HSE06@PBE run on BaBr₄Ge [P4/nmm, No. 129] finished: calculated smallest direct gap = 3.392 eV
PBE0@PBE run on Bi₂O₂S (bismuth oxysulphide) [I4/mmm, No. 139] finished: calculated smallest direct gap = 2.927 eV
DFT-PBEsol run on cadmium mercury beryllium sulfide (CdHgBe₂S₄) [P3m1, No. 156], [0001] axis strained uniaxially by -0.75% finished: calculated smallest direct gap = 0.957 eV
HSEsol run on Ba3ZrTi2O9 [Pmm2], +3.38% shear strain between [010] and [100] (remark: doubtful: the cell may not be fully relaxed) finished: calculated smallest direct gap = 3.901 eV
DFT-HSE06 run on gallium aluminum arsenide (GaAl₂As₃) [P3m1, No. 156], -2.4% (0001) biaxial strain finished: calculated smallest direct gap = 2.193 eV
DFT-r2SCAN run on pyrochlore Y2Hf2O7 [Fd-3m] finished: calculated smallest direct gap = 3.759 eV
DFT-r2SCAN run on ZnO [P42/mnm] finished: calculated smallest direct gap = 1.207 eV [experimental value: ZnO (hexagonal, P63mc): band gap = 3.35 eV]
PBE0 run on Hf2Zr2S7Se [Cm] finished: calculated smallest direct gap = 1.901 eV
PBE+rVV10L run on hafnium zirconium oxide (Hf₂ZrO₆) [P3̄m1, No. 164], at 5 GPa finished: calculated smallest direct gap = 3.789 eV
DFT (LDA) run on SSeZn₂ [P3m1, No. 156], -3.6% (0001) biaxial strain finished: calculated smallest direct gap = 1.375 eV
DFT-r2SCAN run on Ba₂STe [R3̄m, No. 166], -1.5% (0001) biaxial strain finished: calculated smallest direct gap = 2.191 eV
DFT-PBEsol run on diamond cubic Si [Fd-3m] finished: calculated smallest direct gap = 2.521 eV [experimental value: smallest direct gap = 3.4 eV (300 K)]